Computed values

## cinnabar-type mercury monoxide, [11-20] axis strained uniaxially by +2%
HSE06+D3 results
remark: doubtful: two programs disagree under rev-vdW-DF2
electron effective mass: 1.20 m_0

## monoclinic zirconium platinum selenide (ZrPt2Se6) (C2/m, #12), biaxially strained by -1.2% in the (001) plane
r2SCAN+D3(BJ) results
remark: doubtful
electron effective mass: 0.57 m_0

## monoclinic scandium gallium aluminum nitride (Sc3GaAl4N8) (Cm, #8), biaxially strained by -1% in the (010) plane
DFT (r2SCAN) results
electron effective mass: 0.35 m_0

## rhombohedral sodium silver thallium fluoride (Na2AgTlF6) (R3, #146), biaxially strained by -3% in the (11-20) plane
DFT (r2SCAN) results
electron effective mass: 0.61 m_0

## TiNiGe half-Heusler, [111] axis strained uniaxially by +1.6%
DFT-LDA results
electron effective mass: 0.88 m_0

## HfSn2S5Se (Cm), at 1 GPa
TASK results
electron effective mass: 0.85 m_0

## trigonal hafnium titanium tin sulfide (HfTi2SnS8) (P3m1, #156), at a pressure of 1 GPa
SCAN+rVV10 results
electron effective mass: 1.00 m_0

## monoclinic aluminum zinc tin nitride (Al2ZnSnN4) (Pm, #6), at the lattice parameters of Sc2ZnSnN4
DFT-LDA results
electron effective mass: 0.13 m_0

## trigonal Ba1 I1 O6 Tl1 (P312, #149)
DFT (r2SCAN) results
electron effective mass: 0.47 m_0

## AuRhO2 (R-3m), +1.8% shear strain between [1-100] and [0001]
DFT (r2SCAN) results
remark: doubtful
electron effective mass: 0.54 m_0

## orthorhombic hafnium oxide (HfO3) (Cmcm, #63)
rev-vdW-DF2 results
electron effective mass: 1.00 m_0

## orthorhombic cesium telluride (Cs2Te3) (Cmc2_1, #36), [100] axis strained uniaxially by +1%
SCAN results
electron effective mass: 0.41 m_0

## Cd7MgSeTe7 (R3m)
DFT (PBEsol) results
electron effective mass: 0.07 m_0

## tetragonal Cl4 Cs1 H2 K1 (I422, #97)
DFT (PBEsol) results
electron effective mass: 0.43 m_0

## SNF3 (Pnma)
GLLB-SC results
electron effective mass: 1.03 m_0

## tetragonal Pb5 S2 Se1 Te2 (I4mm, #107), under biaxial strain of +3% in the (110) plane, other dimensions fixed
DFT (PBEsol) results
electron effective mass: 0.47 m_0

## cubic aluminium nitride (Fm-3m, #225), [110] axis strained uniaxially by -2%
WC results
remark: doubtful
electron effective mass: 0.40 m_0

## monoclinic In2 Pd4 Sb2 Ti3 Zr1 (C2, #5)
DFT (PBEsol) results
remark: doubtful
electron effective mass: 1.04 m_0

## orthorhombic gallium scandium nitride (Ga5ScN6) (Pmm2, #25)
DFT (r2SCAN) results
electron effective mass: 0.23 m_0

## CH4N2O (P21212)
rVV10 results
electron effective mass: 0.84 m_0

## tetragonal Br2 Ge1 I2 Rb2 (I4/mmm, #139)
HSEsol results
electron effective mass: 0.19 m_0

## AsOF (P21), +0.5% biaxial strain in the (010) plane
AK13 results
electron effective mass: 1.49 m_0

## monoclinic C5H4Cl2OS2 (C2/c, #15)
rVV10 results
electron effective mass: 1.25 m_0

## trigonal Hf1 S1 Se5 Sn2 (P3m1, #156), +1.5% uniaxial deformation along [1-100], cell otherwise fixed
HSE06+D3 results
electron effective mass: 0.41 m_0

## monoclinic silicon(IV) oxide (Cc, #9), applied [010]–[001] shear of +3%
hybrid DFT (HSE06) results
electron effective mass: 0.57 m_0
experiment: SiO2 (amorphous): electron mass 0.5 m_e (film, tunnelling effective mass, thermally grown thin oxide, Fowler-Nordheim tunnelling)

## trigonal lithium yttrium arsenide (Li3YAs2) (P-3m1, #164), at the lattice parameters of Li3AcAs2
HSE12 results
electron effective mass: 0.40 m_0

## tetragonal F5 Ge1 K2 Na1 O1 (I4mm, #107), biaxially strained by +0.75% in the (110) plane
DFT (PBEsol) results
electron effective mass: 0.57 m_0

## cubic cesium vanadium chloride (CsVCl6) (F-43m, #216)
DFT (PBEsol) results
electron effective mass: 2.25 m_0

## Se1 Sn2 Te1, two-dimensional crystal
rev-vdW-DF2 results
remark: doubtful
electron effective mass: 0.11 m_0

## tetragonal yttrium aluminum tantalum oxide (YAlTa2O8) (I-4, #82)
TPSS results
electron effective mass: 1.31 m_0

## Mg2CdHgTe4 (I-4)
WC results
electron effective mass: 0.11 m_0

## anatase titanium(IV) oxide
optB88-vdW results
electron effective mass: 0.59 m_0
experiment: electron mass 1 m_e (anatase, single crystal)